{"compound": "ordered Ga0.875Al0.125As", "space_group": "F-43m", "system": "Pt_Al center, an ordered alloy", "method": "r2SCAN", "closest platinum–arsenic distance, charge state 0 [Å]": 2.41, "distance of the Pt atom from the lattice site, charge 0 [Å]": 0.09, "closest platinum–arsenic distance, charge state -1 [Å]": 2.42, "distance of the Pt atom from the lattice site, charge -1 [Å]": 0.09, "closest platinum–arsenic distance, charge state -2 [Å]": 2.41, "distance of the Pt atom from the lattice site, charge -2 [Å]": 0.09}